First-principles data

| formula | symmetry | system | theory | remark | result |
|---|---|---|---|---|---|
| (-111)-oriented monoclinic HfO2 after surface hydroxylation (2.3 × 10¹⁴ terminal and 2.3 × 10¹⁴ bridging OH groups/cm²) | - | O atom (in C9H21O3Ti; bonded to C and Ti, and to Hf of the surface; one of 2 alike) of the adsorbed product of the step O-H* + Ti(OiPr)4 → O-Ti(OiPr)3* + iPrOH, coverage = 0.76/nm2 | r2SCAN on r2SCAN+rVV10 geometries | the product may have lower forms | O Bader charge (ground state) -1.21 e; net Bader charge of the core-ionized oxygen atom, core-hole charge included -0.73 e; ΔN_Bader of the adsorbate (core-hole state minus ground state, overestimates charge transfer) 0.23; spread of initial-state O 1s binding-energy shifts over like sites (maximum minus minimum) 0.12 eV |
| IGZO (InGaZnO4) | P2/m | nearest-neighbor Si_Ga–Si_Ga pair, Ga and Zn ordered in rows, charge +2, atom: O with 1 Si at 1.63 Å and 2 Zn at 2.00 Å, 1.6 Å from the defect | r2SCAN | - | net Bader charge on O in the ground state -1.50 e; Bader charge difference Δq of O (defective minus pristine crystal) -0.20 e |
| α-cristobalite SiO2(101) with 4.9 single silanols per nm² | - | surface O atom (bonded to H and Si, and to Hf of the adsorbate; level with the adsorbate-free surface's top heavy atom) beside the adsorbed product of the step O-HfI3* + NH3 → O-HfI2(NH2)* + HI (earlier: HfI4 binds at O-H and loses I as HI), coverage 0.61 per nm² | r2SCAN on r2SCAN+rVV10 geometries | the product may have lower forms | O Bader charge (ground state) -1.47 e; net Bader charge of the core-ionized oxygen atom, core-hole charge included -0.90 e |
| m-zirconium oxide | - | point defect Sc_Zr, charge -1, atom: O with 2 Zr at 2.03 to 2.12 Å and 1 Sc at 2.07 Å, 2.1 Å from the defect | r2SCAN | - | net Bader charge on O in the ground state -1.30 e; Bader charge difference Δq of O (defective minus pristine crystal) 0.00 e |
| sapphire (aluminium oxide) | - | nearest-neighbor F_O–H_i pair, charge -2, atom: O with 3 Al at 1.80 to 1.85 Å and 1 F at 2.29 Å, 2.3 Å from the defect | r2SCAN | leaves out electrons in basins with no nucleus | net Bader charge on O in the ground state -1.65 e; Bader charge difference Δq of O (defective minus pristine crystal) 0.02 e |